Relaxed structures from a DFT study of the reaction N-H* + As(NMe2)3 → N-As(NMe2)2* + HNMe2 (first ligand exchange) on β-Si3N4(0001) with 6.0 NH2 and 6.0 NH per nm²

They can include metastable forms, forms that only their symmetry keeps from distorting, and reference structures, such as a clean host or a free molecule. Many lattices were held, and may come from another functional. Learned potentials proposed many of the starting structures, and made any amorphous part.

A slab (1 As, 6 C, 63 H, 72 N and 45 Si atoms), relaxed in r2SCAN+rVV10 with the first 60 atoms held:
187
Lattice="13.1581 0 0 -6.5791 11.3953 0 0 0 27.5" pbc="T T F"
H 10.907 0.976 6
H 6.859 1.361 6
H 1.971 1.461 6
H 4.328 4.775 6
H 0.28 5.159 6
H 8.55 5.26 6
H -2.251 8.573 6
H 6.859 8.958 6
H 1.971 9.058 6
H 4.546 1.866 6.36
H -0.657 2.727 6.36
H 9.268 3.005 6.359
H -2.033 5.664 6.36
H 5.922 6.525 6.36
H 2.69 6.803 6.359
H 4.546 9.463 6.36
H -0.657 10.323 6.36
H -3.89 10.602 6.359
N 8.772 0 7.197
Si 10.487 0.212 7.197
Si 7.731 1.378 7.197
Si 1.52 2.207 7.197
N -0.203 2.392 7.197
N 4.609 2.426 7.197
N 8.752 2.779 7.197
N 2.193 3.798 7.197
Si 3.908 4.011 7.197
Si 1.152 5.177 7.197
Si 8.099 6.006 7.197
N -1.97 6.225 7.197
N 6.376 6.19 7.197
N 2.173 6.577 7.197
N -4.386 7.597 7.197
Si -2.672 7.809 7.197
Si 7.731 8.975 7.197
Si 1.52 9.804 7.197
N -0.203 9.989 7.197
N 4.609 10.023 7.197
N -4.406 10.375 7.197
N 4.386 0 8.649
N 10.985 1.02 8.649
N 1.97 1.372 8.649
N 6.782 1.406 8.649
Si 5.059 1.591 8.649
Si -1.152 2.42 8.649
Si 9.251 3.586 8.649
N -2.193 3.798 8.649
N 4.406 4.818 8.649
N 0.203 5.205 8.649
N 8.549 5.171 8.649
Si -1.52 5.39 8.649
Si 5.427 6.218 8.649
Si 2.672 7.384 8.649
N 4.386 7.597 8.649
N -2.173 8.617 8.649
N 1.97 8.969 8.649
N 6.782 9.003 8.649
Si 5.059 9.188 8.649
Si -1.152 10.017 8.649
Si -3.908 11.183 8.649
N 8.773 0 10.132
Si 10.494 0.2 10.102
Si 7.739 1.39 10.102
Si 1.505 2.208 10.101
N -0.219 2.392 10.094
N 4.618 2.414 10.095
N 8.759 2.793 10.095
N 2.193 3.799 10.133
Si 3.914 3.999 10.102
Si 1.158 5.189 10.102
Si 8.085 6.006 10.102
N -1.963 6.211 10.095
N 6.361 6.191 10.094
N 2.181 6.59 10.094
N -4.386 7.597 10.134
Si -2.665 7.797 10.102
Si 7.737 8.988 10.102
Si 1.506 9.805 10.1
N -0.218 9.989 10.093
N 4.618 10.009 10.094
N -4.399 10.39 10.095
N 4.387 0.002 11.646
N 10.993 0.999 11.555
N 1.954 1.377 11.555
N 6.796 1.421 11.555
Si 5.077 1.589 11.557
Si -1.164 2.407 11.555
Si 9.243 3.599 11.559
N 10.962 3.797 11.649
N 4.413 4.803 11.555
N 0.214 5.22 11.556
N 8.53 5.174 11.558
Si -1.506 5.384 11.556
Si 5.417 6.208 11.555
Si 2.668 7.4 11.554
N 4.386 7.597 11.647
N -2.168 8.6 11.555
N 1.953 8.972 11.553
N 6.794 9.02 11.557
Si 5.073 9.185 11.557
Si -1.164 10.006 11.553
Si -3.91 11.2 11.555
N -0.149 2.435 12.929
N 4.564 2.455 12.937
N 8.748 2.725 12.944
N -2.019 6.249 12.938
N 6.422 6.224 12.938
N 2.177 6.523 12.936
N -0.159 10.019 12.933
N 4.555 10.046 12.939
N -4.4 10.323 12.937
Si 10.477 0.229 13.024
Si 7.72 1.359 13.022
Si 1.542 2.214 13.015
Si 3.901 4.028 13.018
Si 1.146 5.162 13.017
Si 8.116 6.01 13.018
Si -2.68 7.824 13.017
Si 7.726 8.962 13.017
Si 1.535 9.806 13.013
N 2.198 3.803 13.184
N -4.385 7.599 13.183
N 2.192 11.394 13.184
H 4.146 1.822 13.62
H 9.52 2.658 13.611
H -0.487 3.119 13.608
H -2.444 5.617 13.618
H 2.937 6.475 13.617
H 6.084 6.908 13.617
H 4.131 9.413 13.619
H -3.64 10.273 13.617
H -0.497 10.709 13.606
N 10.943 1.149 14.396
N 6.714 1.27 14.418
N 2.097 1.378 14.424
N 4.344 4.932 14.425
N 0.143 5.097 14.425
N 8.674 5.173 14.426
N -2.237 8.727 14.424
N 6.721 8.9 14.422
N 2.072 8.963 14.426
H 1.784 0.423 14.545
H 11.924 1.381 14.478
H 8.371 4.213 14.532
H -0.53 5.843 14.543
H 1.748 8.008 14.522
H -1.256 8.94 14.546
H 6.049 9.649 14.531
H 6.042 1.999 14.604
H 5.326 5.139 14.551
H 7.133 0.888 15.256
H 10.534 0.918 15.296
H 2.01 1.908 15.281
H 3.92 4.601 15.282
H 0.647 4.914 15.284
H 8.57 5.694 15.287
H -2.654 8.391 15.283
H 7.221 8.725 15.284
H 1.904 9.492 15.274
H 4.187 9.204 16.042
H 8.538 2.338 16.26
H 10.112 3.115 16.431
H 4.917 10.729 16.597
C 4.522 9.766 16.927
C 9.362 2.512 16.959
N 9.945 1.248 17.38
H 2.523 8.087 17.429
H 5.342 9.202 17.389
As 2.169 11.224 17.476
H 11.908 1.866 17.762
H 8.981 3.103 17.809
N 3.468 9.949 17.921
H 6.125 0.332 18.251
C 11.057 1.416 18.294
C 2.899 8.659 18.295
H 11.368 0.45 18.693
H 3.679 8.056 18.773
H 2.083 8.799 19.006
H 10.804 2.078 19.137
N 1.368 11.21 19.149
C 6.647 0.453 19.205
H 6.707 1.532 19.428
H -0.549 11.384 19.986
H 3.128 10.925 20.236
C 8.731 0.005 20.351
H 8.883 1.071 20.592
H 1.641 10.938 21.207

A slab (1 As, 4 C, 56 H, 71 N and 45 Si atoms), relaxed in r2SCAN+rVV10 with the first 60 atoms held:
177
Lattice="13.1581 0 0 -6.5791 11.3953 0 0 0 27.5" pbc="T T F"
H 10.907 0.976 6
H 6.859 1.361 6
H 1.971 1.461 6
H 4.328 4.775 6
H 0.28 5.159 6
H 8.55 5.26 6
H -2.251 8.573 6
H 6.859 8.958 6
H 1.971 9.058 6
H 4.546 1.866 6.36
H -0.657 2.727 6.36
H 9.269 3.005 6.359
H -2.033 5.664 6.36
H 5.922 6.525 6.36
H 2.689 6.803 6.359
H 4.546 9.463 6.36
H -0.657 10.323 6.36
H -3.89 10.602 6.359
N 8.772 0 7.197
Si 10.487 0.212 7.197
Si 7.731 1.379 7.197
Si 1.52 2.207 7.197
N -0.203 2.392 7.197
N 4.609 2.426 7.197
N 8.752 2.779 7.197
N 2.193 3.798 7.197
Si 3.908 4.011 7.197
Si 1.152 5.177 7.197
Si 8.099 6.006 7.197
N -1.97 6.225 7.197
N 6.376 6.191 7.197
N 2.173 6.577 7.197
N -4.386 7.597 7.197
Si -2.672 7.809 7.197
Si 7.731 8.975 7.197
Si 1.52 9.804 7.197
N -0.203 9.989 7.197
N 4.609 10.023 7.197
N -4.406 10.375 7.197
N 4.386 0 8.649
N 10.985 1.02 8.649
N 1.97 1.372 8.649
N 6.783 1.406 8.649
Si 5.059 1.591 8.649
Si -1.152 2.42 8.649
Si 9.251 3.586 8.649
N -2.193 3.799 8.649
N 4.406 4.818 8.649
N 0.203 5.205 8.649
N 8.549 5.171 8.649
Si -1.52 5.389 8.649
Si 5.427 6.218 8.649
Si 2.672 7.384 8.649
N 4.386 7.597 8.649
N -2.173 8.617 8.649
N 1.97 8.969 8.649
N 6.782 9.003 8.649
Si 5.059 9.188 8.649
Si -1.152 10.017 8.649
Si -3.908 11.183 8.649
Si 10.493 0.2 10.101
Si 7.739 1.39 10.101
Si 1.506 2.208 10.101
N -0.219 2.392 10.095
N 4.617 2.413 10.094
N 8.761 2.791 10.094
N 2.193 3.799 10.129
Si 3.914 3.998 10.101
Si 1.159 5.188 10.101
Si 8.086 6.007 10.101
N -1.961 6.212 10.095
N 6.36 6.19 10.095
N 2.182 6.59 10.094
N -4.386 7.597 10.129
Si -2.665 7.797 10.101
Si 7.739 8.987 10.099
Si 1.506 9.804 10.1
N -0.218 9.989 10.093
N 4.617 10.009 10.095
N -4.4 10.39 10.093
N 2.193 11.394 10.129
N 4.385 0.002 11.644
N 10.99 1.003 11.555
N 1.953 1.377 11.554
N 6.794 1.419 11.553
Si 5.076 1.588 11.556
Si -1.162 2.408 11.558
Si 9.247 3.601 11.556
N 4.412 4.8 11.556
N 0.216 5.219 11.555
N 8.535 5.175 11.554
Si -1.504 5.388 11.558
Si 5.419 6.205 11.557
Si 2.668 7.397 11.556
N -2.169 8.603 11.551
N 1.952 8.969 11.555
N 6.795 9.016 11.553
Si 5.076 9.184 11.555
Si -1.165 10.007 11.554
Si -3.912 11.2 11.553
N -2.192 3.8 11.651
N 4.387 7.595 11.654
N -0.157 2.412 12.94
N 4.572 2.453 12.941
N 8.749 2.725 12.937
N 6.427 6.217 12.937
N -2.008 6.26 12.941
N 2.181 6.516 12.943
N -0.162 10.01 12.933
N 4.563 10.053 12.935
N -4.406 10.326 12.935
Si 10.472 0.23 13.017
Si 7.719 1.363 13.018
Si 1.538 2.205 13.019
Si 3.9 4.021 13.017
Si 1.144 5.153 13.016
Si 8.124 6.009 13.016
Si -2.675 7.833 13.02
Si 7.729 8.961 13.011
Si 1.529 9.81 13.009
N 2.196 3.795 13.178
N -4.381 7.599 13.174
N 2.189 11.394 13.165
H 4.16 1.819 13.627
H 9.505 2.679 13.622
H -0.496 3.09 13.625
H -2.435 5.629 13.621
H 2.963 6.422 13.596
H 6.093 6.902 13.616
H 4.16 9.422 13.625
H -3.642 10.274 13.611
H -0.516 10.651 13.644
N 10.895 1.125 14.431
N 6.734 1.284 14.434
N 2.107 1.374 14.424
N 4.331 4.941 14.417
N 0.138 5.071 14.417
N 8.69 5.179 14.421
H 1.847 7.967 14.424
N -2.271 8.749 14.426
N 6.728 8.889 14.418
N 2.047 8.967 14.432
H -0.54 5.81 14.548
H 1.797 0.421 14.556
H 11.872 1.329 14.591
H 6.083 2.039 14.599
H 8.381 4.227 14.561
H 5.311 5.148 14.558
H 6.074 9.648 14.56
H -1.306 8.943 14.666
H -2.799 8.479 15.246
H 10.427 0.818 15.275
H 7.248 1.035 15.271
H 2.049 1.907 15.282
H 3.882 4.65 15.276
H 0.629 4.86 15.275
H 8.643 5.716 15.277
H 7.218 8.66 15.273
H 4.225 8.004 15.424
As 1.89 9.747 16.079
H 0.505 7.174 16.163
C 4.212 8.197 16.497
N 0.19 9.194 16.604
H -1.143 7.58 16.672
H 4.871 9.061 16.708
C -0.079 7.794 16.845
H 4.651 7.324 16.997
N 2.85 8.382 16.97
H -1.633 10.023 17.228
H -0.252 11.123 17.288
C -0.561 10.088 17.46
H 0.162 7.481 17.875
C 2.829 8.603 18.407
H -0.436 9.865 18.534
H 1.811 8.82 18.744
H 3.482 9.433 18.733
H 3.167 7.697 18.923

A slab (1 As, 4 C, 56 H, 71 N and 45 Si atoms), relaxed in r2SCAN+rVV10 with the first 60 atoms held:
177
Lattice="13.1581 0 0 -6.5791 11.3953 0 0 0 27.5" pbc="T T F"
H 10.907 0.976 6
H 6.859 1.361 6
H 1.971 1.461 6
H 4.328 4.775 6
H 0.28 5.159 6
H 8.55 5.26 6
H -2.251 8.573 6
H 6.859 8.958 6
H 1.971 9.058 6
H 4.546 1.866 6.36
H -0.657 2.727 6.36
H 9.269 3.005 6.359
H -2.033 5.664 6.36
H 5.922 6.525 6.36
H 2.689 6.803 6.359
H 4.546 9.463 6.36
H -0.657 10.323 6.36
H -3.89 10.602 6.359
N 8.772 0 7.197
Si 10.487 0.212 7.197
Si 7.731 1.379 7.197
Si 1.52 2.207 7.197
N -0.203 2.392 7.197
N 4.609 2.426 7.197
N 8.752 2.779 7.197
N 2.193 3.798 7.197
Si 3.908 4.011 7.197
Si 1.152 5.177 7.197
Si 8.099 6.006 7.197
N -1.97 6.225 7.197
N 6.376 6.191 7.197
N 2.173 6.577 7.197
N -4.386 7.597 7.197
Si -2.672 7.809 7.197
Si 7.731 8.975 7.197
Si 1.52 9.804 7.197
N -0.203 9.989 7.197
N 4.609 10.023 7.197
N -4.406 10.375 7.197
N 4.386 0 8.649
N 10.985 1.02 8.649
N 1.97 1.372 8.649
N 6.783 1.406 8.649
Si 5.059 1.591 8.649
Si -1.152 2.42 8.649
Si 9.251 3.586 8.649
N -2.193 3.799 8.649
N 4.406 4.818 8.649
N 0.203 5.205 8.649
N 8.549 5.171 8.649
Si -1.52 5.389 8.649
Si 5.427 6.218 8.649
Si 2.672 7.384 8.649
N 4.386 7.597 8.649
N -2.173 8.617 8.649
N 1.97 8.969 8.649
N 6.782 9.003 8.649
Si 5.059 9.188 8.649
Si -1.152 10.017 8.649
Si -3.908 11.183 8.649
N 8.772 -0.001 10.128
Si 10.493 0.201 10.101
Si 7.739 1.391 10.101
Si 1.506 2.208 10.101
N -0.219 2.393 10.094
N 4.616 2.413 10.094
N 8.761 2.792 10.094
N 2.193 3.799 10.131
Si 3.914 3.998 10.101
Si 1.159 5.189 10.101
Si 8.086 6.007 10.101
N -1.961 6.212 10.095
N 6.36 6.19 10.095
N 2.183 6.59 10.096
N -4.386 7.597 10.131
Si -2.665 7.798 10.103
Si 7.738 8.987 10.101
Si 1.506 9.805 10.099
N -0.219 9.988 10.094
N 4.617 10.009 10.094
N -4.4 10.39 10.093
N 10.991 1.004 11.553
N 1.953 1.376 11.554
N 6.793 1.422 11.552
Si 5.075 1.584 11.554
Si -1.162 2.409 11.556
Si 9.247 3.603 11.556
N -2.191 3.801 11.65
N 4.412 4.8 11.556
N 0.217 5.222 11.556
N 8.534 5.177 11.554
Si -1.504 5.389 11.558
Si 5.419 6.205 11.557
Si 2.668 7.398 11.558
N -2.169 8.6 11.556
N 1.953 8.97 11.554
N 6.794 9.016 11.554
Si 5.075 9.184 11.555
Si -1.165 10.005 11.555
Si -3.912 11.198 11.554
N -2.194 11.394 11.643
N 4.387 7.596 11.653
N -0.157 2.413 12.938
N 4.566 2.446 12.937
N 8.749 2.73 12.936
N 6.425 6.218 12.939
N -2.012 6.256 12.942
N -0.16 10.009 12.934
N 4.561 10.054 12.934
N -4.406 10.324 12.937
Si 10.472 0.233 13.014
Si 7.717 1.369 13.017
Si 1.538 2.206 13.017
Si 3.901 4.016 13.014
Si 1.145 5.154 13.017
Si 8.122 6.01 13.017
N 2.181 6.522 12.951
Si -2.674 7.832 13.026
Si 7.726 8.96 13.014
Si 1.532 9.818 13.004
N 8.768 0.007 13.155
N 2.196 3.796 13.177
N -4.383 7.599 13.179
H 4.148 1.813 13.621
H 9.506 2.679 13.62
H -0.495 3.093 13.621
H -2.449 5.624 13.615
H 2.968 6.422 13.597
H 6.089 6.903 13.618
H 4.154 9.422 13.622
H -3.64 10.267 13.611
H -0.512 10.652 13.645
N 10.896 1.126 14.429
N 6.731 1.289 14.428
N 2.105 1.376 14.423
N 4.342 4.921 14.42
N 0.134 5.063 14.413
N 8.688 5.178 14.422
H 1.876 7.994 14.423
N -2.267 8.739 14.435
N 6.715 8.892 14.418
N 2.071 8.994 14.429
H 1.806 0.418 14.546
H 5.324 5.13 14.543
H -0.566 5.78 14.539
H 6.061 9.655 14.542
H 11.873 1.33 14.588
H 6.064 2.033 14.585
H 8.381 4.224 14.557
H -1.307 8.957 14.673
H 10.426 0.824 15.274
H 7.229 1.038 15.274
H 2.032 1.903 15.283
H 3.925 4.585 15.279
H 0.606 4.835 15.277
H 8.634 5.713 15.279
H -2.786 8.468 15.26
H 7.208 8.688 15.279
H 4.244 7.609 15.653
H 0.451 7.26 15.88
As 1.96 9.85 16.047
H 2.7 6.902 16.163
C 3.55 7.497 16.503
N 0.281 9.222 16.597
C 0.123 7.792 16.776
H 5.038 9.694 16.834
H -0.94 7.555 16.923
N 3.115 8.766 17.062
H 4.065 6.919 17.282
H 0.681 7.407 17.646
C 4.245 9.52 17.584
H -0.06 11.031 17.605
C -0.233 9.96 17.74
H -1.316 9.803 17.818
H 3.914 10.493 17.959
H 4.697 8.975 18.422
H 0.222 9.652 18.697

A slab (1 As, 4 C, 56 H, 71 N and 45 Si atoms), relaxed in r2SCAN+rVV10 with the first 60 atoms held:
177
Lattice="13.1581 0 0 -6.5791 11.3953 0 0 0 27.5" pbc="T T F"
H 10.907 0.976 6
H 6.859 1.361 6
H 1.971 1.461 6
H 4.328 4.775 6
H 0.28 5.159 6
H 8.55 5.26 6
H -2.251 8.573 6
H 6.859 8.958 6
H 1.971 9.058 6
H 4.546 1.866 6.36
H -0.657 2.727 6.36
H 9.269 3.005 6.359
H -2.033 5.664 6.36
H 5.922 6.525 6.36
H 2.689 6.803 6.359
H 4.546 9.463 6.36
H -0.657 10.323 6.36
H -3.89 10.602 6.359
N 8.772 0 7.197
Si 10.487 0.212 7.197
Si 7.731 1.379 7.197
Si 1.52 2.207 7.197
N -0.203 2.392 7.197
N 4.609 2.426 7.197
N 8.752 2.779 7.197
N 2.193 3.798 7.197
Si 3.908 4.011 7.197
Si 1.152 5.177 7.197
Si 8.099 6.006 7.197
N -1.97 6.225 7.197
N 6.376 6.191 7.197
N 2.173 6.577 7.197
N -4.386 7.597 7.197
Si -2.672 7.809 7.197
Si 7.731 8.975 7.197
Si 1.52 9.804 7.197
N -0.203 9.989 7.197
N 4.609 10.023 7.197
N -4.406 10.375 7.197
N 4.386 0 8.649
N 10.985 1.02 8.649
N 1.97 1.372 8.649
N 6.783 1.406 8.649
Si 5.059 1.591 8.649
Si -1.152 2.42 8.649
Si 9.251 3.586 8.649
N -2.193 3.799 8.649
N 4.406 4.818 8.649
N 0.203 5.205 8.649
N 8.549 5.171 8.649
Si -1.52 5.389 8.649
Si 5.427 6.218 8.649
Si 2.672 7.384 8.649
N 4.386 7.597 8.649
N -2.173 8.617 8.649
N 1.97 8.969 8.649
N 6.782 9.003 8.649
Si 5.059 9.188 8.649
Si -1.152 10.017 8.649
Si -3.908 11.183 8.649
N 8.773 -0.001 10.13
Si 10.493 0.201 10.1
Si 7.738 1.39 10.102
Si 1.506 2.208 10.101
N -0.219 2.393 10.094
N 4.618 2.413 10.095
N 8.76 2.791 10.094
N 2.192 3.799 10.131
Si 3.913 3.997 10.1
Si 1.158 5.19 10.102
Si 8.084 6.006 10.102
N -1.963 6.211 10.094
N 6.359 6.191 10.095
N 2.181 6.592 10.096
N -4.386 7.596 10.13
Si -2.666 7.796 10.099
Si 7.739 8.987 10.1
Si 1.507 9.805 10.102
N -0.218 9.987 10.094
N 4.617 10.01 10.093
N -4.398 10.39 10.094
N 4.388 -0.001 11.649
N 10.991 1.004 11.552
N 1.954 1.377 11.555
N 6.798 1.416 11.555
Si 5.08 1.586 11.557
Si -1.163 2.411 11.555
Si 9.242 3.598 11.558
N 10.962 3.798 11.648
N 4.408 4.803 11.553
N 0.213 5.222 11.556
N 8.528 5.173 11.555
Si -1.508 5.385 11.556
Si 5.415 6.206 11.555
Si 2.667 7.4 11.558
N -2.17 8.6 11.552
N 1.953 8.973 11.559
N 6.794 9.016 11.552
Si 5.076 9.185 11.552
Si -1.163 10.003 11.555
Si -3.91 11.2 11.555
N 4.386 7.599 11.653
N -0.154 2.428 12.933
N 4.564 2.455 12.933
N 8.743 2.725 12.94
N 6.418 6.215 12.938
N -2.023 6.251 12.937
N 2.173 6.528 12.943
N -0.158 10.004 12.94
N 4.566 10.057 12.932
N -4.406 10.323 12.936
Si 10.477 0.237 13.017
Si 7.717 1.361 13.028
Si 1.539 2.213 13.016
Si 3.897 4.024 13.013
Si 1.141 5.164 13.019
Si 8.112 6.004 13.018
Si -2.69 7.823 13.01
Si 7.724 8.961 13.012
Si 1.536 9.807 13.021
N 2.193 3.803 13.179
N 8.765 7.594 13.175
N 2.194 11.392 13.178
H 4.158 1.823 13.624
H 9.496 2.68 13.629
H -0.492 3.109 13.615
H -2.449 5.617 13.616
H 2.941 6.455 13.612
H 6.082 6.898 13.619
H 4.182 9.414 13.621
H -3.646 10.269 13.617
H -0.499 10.683 13.622
N 10.92 1.148 14.413
N 6.726 1.276 14.424
N 2.1 1.38 14.423
N 4.335 4.928 14.419
N 0.139 5.098 14.425
N 8.674 5.176 14.427
N -2.26 8.739 14.409
N 6.723 8.894 14.421
H 1.79 0.426 14.547
H 11.901 1.369 14.522
H -0.539 5.84 14.538
H -1.282 8.964 14.529
N 2.042 8.993 14.467
H 6.05 1.993 14.634
H 8.367 4.223 14.567
H 5.317 5.121 14.565
H 1.785 8.016 14.578
H 6.083 9.664 14.57
H 7.065 0.776 15.234
H 10.519 0.79 15.271
H 2.012 1.911 15.28
H 3.882 4.622 15.271
H 0.641 4.925 15.287
H 8.619 5.715 15.281
H -2.667 8.396 15.27
H 7.225 8.668 15.271
H 4.13 7.553 15.405
As 2.443 9.869 16.023
H 0.006 8.289 16.259
C 4.147 7.716 16.484
H 5.014 8.358 16.723
N 0.767 10.17 16.762
N 2.881 8.27 16.949
H -1.185 9.438 16.913
H 4.315 6.745 16.965
C -0.15 9.079 16.998
H 7.988 0.62 17.518
H 6.24 0.333 17.629
C 0.648 11.252 17.716
H -0.032 8.632 17.999
C 2.95 8.523 18.381
H 2.013 8.952 18.741
H 3.774 9.203 18.668
H 0.764 10.924 18.763
H 3.112 7.576 18.909

A slab (1 As, 4 C, 56 H, 71 N and 45 Si atoms), relaxed in r2SCAN+rVV10 with the first 60 atoms held:
177
Lattice="13.1581 0 0 -6.5791 11.3953 0 0 0 27.5" pbc="T T F"
H 10.907 0.976 6
H 6.859 1.361 6
H 1.971 1.461 6
H 4.328 4.775 6
H 0.28 5.159 6
H 8.55 5.26 6
H -2.251 8.573 6
H 6.859 8.958 6
H 1.971 9.058 6
H 4.546 1.866 6.36
H -0.657 2.727 6.36
H 9.268 3.005 6.359
H -2.033 5.664 6.36
H 5.922 6.525 6.36
H 2.69 6.803 6.359
H 4.546 9.463 6.36
H -0.657 10.323 6.36
H -3.89 10.602 6.359
N 8.772 0 7.197
Si 10.487 0.212 7.197
Si 7.731 1.378 7.197
Si 1.52 2.207 7.197
N -0.203 2.392 7.197
N 4.609 2.426 7.197
N 8.752 2.779 7.197
N 2.193 3.798 7.197
Si 3.908 4.011 7.197
Si 1.152 5.177 7.197
Si 8.099 6.006 7.197
N -1.97 6.225 7.197
N 6.376 6.19 7.197
N 2.173 6.577 7.197
N -4.386 7.597 7.197
Si -2.672 7.809 7.197
Si 7.731 8.975 7.197
Si 1.52 9.804 7.197
N -0.203 9.989 7.197
N 4.609 10.023 7.197
N -4.406 10.375 7.197
N 4.386 0 8.649
N 10.985 1.02 8.649
N 1.97 1.372 8.649
N 6.782 1.406 8.649
Si 5.059 1.591 8.649
Si -1.152 2.42 8.649
Si 9.251 3.586 8.649
N -2.193 3.798 8.649
N 4.406 4.818 8.649
N 0.203 5.205 8.649
N 8.549 5.171 8.649
Si -1.52 5.39 8.649
Si 5.427 6.218 8.649
Si 2.672 7.384 8.649
N 4.386 7.597 8.649
N -2.173 8.617 8.649
N 1.97 8.969 8.649
N 6.782 9.003 8.649
Si 5.059 9.188 8.649
Si -1.152 10.017 8.649
Si -3.908 11.183 8.649
N 8.772 -0.001 10.129
Si 10.493 0.2 10.1
Si 7.739 1.39 10.101
Si 1.506 2.208 10.101
N -0.218 2.393 10.093
N 4.617 2.413 10.095
N 8.76 2.792 10.094
N 2.193 3.799 10.131
Si 3.913 3.998 10.101
Si 1.159 5.19 10.101
Si 8.085 6.007 10.102
N -1.962 6.212 10.094
N 6.359 6.19 10.095
N 2.182 6.591 10.097
N -4.386 7.597 10.13
Si -2.665 7.797 10.101
Si 7.738 8.987 10.102
Si 1.506 9.804 10.101
N -0.219 9.988 10.093
N 4.616 10.009 10.096
N -4.4 10.389 10.094
N 10.99 1.005 11.55
N 4.386 0 11.645
N 1.954 1.377 11.554
N 6.795 1.421 11.554
Si 5.077 1.585 11.555
Si -1.163 2.409 11.554
Si 9.246 3.603 11.556
N -2.193 3.799 11.647
N 4.411 4.8 11.556
N 0.215 5.221 11.555
N 8.531 5.176 11.555
Si -1.505 5.386 11.556
Si 5.417 6.205 11.558
Si 2.667 7.4 11.56
N -2.168 8.6 11.554
N 1.951 8.971 11.557
N 6.795 9.013 11.556
Si 5.076 9.184 11.558
Si -1.164 10.006 11.553
Si -3.912 11.199 11.555
N 4.385 7.596 11.656
N -0.157 2.416 12.934
N 4.567 2.446 12.939
N 8.75 2.732 12.939
N 6.421 6.215 12.941
N -2.018 6.252 12.938
N 2.173 6.523 12.949
N -0.157 10.02 12.933
N 4.577 10.06 12.936
N -4.406 10.325 12.937
Si 10.484 0.235 13.016
Si 7.724 1.367 13.017
Si 1.536 2.206 13.016
Si 3.9 4.016 13.014
Si 1.142 5.154 13.017
Si 8.117 6.008 13.018
Si -2.684 7.825 13.016
Si 7.722 8.965 13.02
Si 1.538 9.819 13.012
N 8.778 0.007 13.158
N 2.195 3.796 13.176
N -4.388 7.599 13.178
H 4.148 1.813 13.622
H 9.51 2.679 13.62
H -0.5 3.088 13.622
H -2.445 5.618 13.616
H 2.958 6.425 13.597
H 6.089 6.905 13.617
H -3.649 10.279 13.62
H -0.493 10.702 13.616
H 4.243 9.439 13.67
N 10.906 1.141 14.423
N 6.737 1.277 14.431
N 2.099 1.377 14.424
N 4.338 4.919 14.423
N 0.134 5.068 14.417
N 8.681 5.179 14.425
N -2.241 8.734 14.418
N 6.739 8.878 14.436
H 5.32 5.128 14.545
H -0.541 5.809 14.55
H 1.813 8.012 14.493
H -1.26 8.951 14.533
N 2.034 9.003 14.453
H 1.785 0.424 14.554
H 11.888 1.323 14.58
H 6.071 2.02 14.591
H 8.377 4.225 14.562
H 6.055 9.593 14.643
H 10.448 0.817 15.267
H 7.245 1.037 15.274
H 2.024 1.911 15.281
H 3.924 4.573 15.279
H 0.625 4.856 15.276
H 8.63 5.715 15.281
H -2.652 8.405 15.282
H 7.244 8.603 15.269
H 3.793 7.345 15.441
H 0.009 7.582 16.049
As 2.299 9.896 16.032
H 5.266 7.54 16.374
C 4.187 7.743 16.377
N 3.966 9.172 16.462
H 1.612 7.015 16.556
H -0.773 9.821 16.81
C 0.753 7.615 16.864
H 3.745 7.188 17.223
N 1.158 8.964 17.207
C 0.008 9.771 17.59
H 0.304 7.131 17.742
H 5.573 9.558 17.747
C 4.488 9.722 17.701
H 4.309 10.801 17.743
H 0.321 10.793 17.819
H -0.451 9.352 18.494
H 4.038 9.264 18.599
